Simulation summary

At the r²SCAN level, the v_Cr× defect in V6CrGe in Pm-3 (32-atom host supercell) shows a density of states N(E) averaged over approximately EF ± 0.4 eV of 0.942 states/eV per atom.
According to r²SCAN+SOC, S substituting for O (site 3 of 3) in Ba6O5F in C2/m (1 in 15) has a density of states N(E) averaged over approximately EF ± 0.4 eV of 0.190 states/eV per atom.
According to PBEsol, the V_Nb× defect (site 2 of 3) in Nb10Ge7 in P-31m (34-atom host supercell) has a density of states N(E) averaged over approximately EF ± 0.4 eV of 0.553 states/eV per atom.
According to WC, Sc7In in Fm-3m has a density of states N(E) averaged over approximately EF ± 0.4 eV of 1.629 states/eV per atom.
According to PBEsol, TiV3C2P2 in P3m1 has a density of states N(E) averaged over approximately EF ± 0.4 eV of 0.386 states/eV per atom.
At the PBEsol level, Zn substituting for B (next to 1 C) in B6C in R-3m (1 in 48) (remark: doubtful: the cell isn't fully relaxed) shows a density of states N(E) averaged over approximately EF ± 0.4 eV of 0.141 states/eV per atom.
According to r²SCAN, Zr4NiGa in P4/mcc has a density of states N(E) averaged over approximately EF ± 0.4 eV of 1.161 states/eV per atom, a C11 of 165.2 GPa, a C12 of 109.1 GPa, a C13 of 86.24 GPa, a C33 of 153.2 GPa and a C44 of 24.51 GPa.
At the optPBE-vdW level, the V_Cu× defect in Ru3CuAl4 in Pmmm (32-atom host supercell) shows a density of states N(E) averaged over approximately EF ± 0.4 eV of 0.363 states/eV per atom.